Simulation summary

When Pb3O4 [Pbam] (-0.5% biaxial strain in the (001) plane) is calculated with r²SCAN, the mean electron mass is 0.55 m_e.
We ran r²SCAN on Li₂ZnSiS₂Te₂ [C2, No. 5] and found that its energy of formation is -0.87 eV/atom.
When IrPd₃Ge₄ [Pm, No. 6] is calculated with PBEsol, the energy of formation is -0.48 eV/atom.
When AlGaP₂Te₄Se₄ [P1, No. 1] is calculated with TASK (remark: doubtful), the hole mass (harmonic mean over directions) is 0.801 m_e.